Within harmonic transition-state theory on r²SCAN+rVV10//rev-vdW-DF2, decomposition of adsorbed Al(C2H5)F to adsorbed AlF and adsorbed C2H5 on Al/Ir-terminated IrAl(110) (remark: the same calculation in rev-vdW-DF2 missed its lab check on barriers) is found to have a log10 of the forward rate constant in s⁻¹ (200 °C) of 5.3, a log10 of the forward rate constant in s⁻¹ (300 °C) of 6.6, a log10 of the forward rate constant in s⁻¹ (400 °C) of 7.5 and a log10 of the backward rate constant in s⁻¹ (300 °C, per site at unit coverages) of 5.7.
cleavage of fluorine from surface-bound AlCl2F, with AlCl2 and F both staying adsorbed, on Al3Ta(110) terminated by aluminum was studied in harmonic transition-state theory on r²SCAN+rVV10//rev-vdW-DF2 (remark: the same calculation in rev-vdW-DF2 missed its lab check on barriers), where its log10 of the forward rate constant in s⁻¹ (200 °C) equals 4.8, its log10 of the forward rate constant in s⁻¹ (300 °C) equals 6.4, its log10 of the forward rate constant in s⁻¹ (400 °C) equals 7.4, its log10 of the backward rate constant in s⁻¹ (300 °C, per site at unit coverages) equals 13.0 and its log10 of the reaction probability per collision from the gas (300 °C) equals 0.0.
the elementary step SiH2I* → SiH2* + I* on the Si-terminated (011) surface of IrSi (axes b < a < c) was studied in harmonic transition-state theory on RPBE//rev-vdW-DF2, where its log10 of the forward rate constant in s⁻¹ (200 °C) equals 11.2, its log10 of the forward rate constant in s⁻¹ (300 °C) equals 11.5, its log10 of the forward rate constant in s⁻¹ (400 °C) equals 11.6 and its log10 of the backward rate constant in s⁻¹ (300 °C, per site at unit coverages) equals 9.2.
the reaction BNB* → BN* + B* on Ru(0001) was studied in harmonic transition-state theory on rev-vdW-DF2 (remark: this method missed its lab check on barriers), where its log10 of the forward rate constant in s⁻¹ (200 °C) equals -4.3, its log10 of the forward rate constant in s⁻¹ (300 °C) equals -1.3, its log10 of the forward rate constant in s⁻¹ (400 °C) equals 0.8 and its log10 of the backward rate constant in s⁻¹ (300 °C, per site at unit coverages) equals 4.2.